DFT results

BaAu2Se2 [I41/amd], (110) surface, ending in half a plane of Au over BaSe2 by r²SCAN+rVV10 → surface energy γ 0.5 J m⁻²
Cs3Y2Br9 [R-3c], (11-20) surface, ending in 2 Br over 2 Cs by r²SCAN+rVV10 → surface energy γ 0.2 J m⁻²